GaAl₂N₃ (P3m1, #156), -2% equibiaxial strain in (0001) | DFT-PBEsol | volume: 10 Å³ per atom